Simulation summary

r2SCAN+rVV10 with HSE06 band edges run on zinc telluride (space group F-43m, no. 216), Ni incorporated on the Zn sublattice, growth conditions giving the lowest defect formation energy finished: formation energy ΔEf with the Fermi level at the center of the bandgap = 0.60 eV
r2SCAN+rVV10 with HSE06 band edges run on BiSiSe3 (space group R-3), P on Se's site, in the growth that favours it most finished: formation energy ΔEf with the Fermi level at the center of the bandgap = 0.41 eV